hybrid DFT (HSE06) gives Ag substituting for Nb in trigonal LN a shortest Ag–O bond length, q = +3 of 1.94 Å, an off-centre displacement of the Ag atom at charge +3 of 0.31 Å, a shortest Ag–O bond length, q = 0 of 1.96 Å, an off-centre displacement of the Ag atom at charge 0 of 0.16 Å, a shortest Ag–O bond length, q = -1 of 1.97 Å and an off-centre displacement of the Ag atom at charge -1 of 0.13 Å.
DD-RSH-CAM predicts that an Ag interstitial defect in YAG (yttrium aluminum garnet) (remark: this charge state isn't settled) has a shortest Ag–O bond length, q = +4 of 1.89 Å, a shortest Ag–O bond length, q = +3 of 1.84 Å, a shortest Ag–O bond length, q = +2 of 1.91 Å and a shortest Ag–O bond length, q = +1 of 2.03 Å.
DD-RSH-CAM predicts that interstitial Ag in tetragonal BaTiO3 [P4mm] (remark: the perfect host is probably unstable at 0 K) has a shortest Ag–O bond length, q = +3 of 1.95 Å, a shortest Ag–O bond length, q = +2 of 2.07 Å and a shortest Ag–O bond length, q = +1 of 2.17 Å.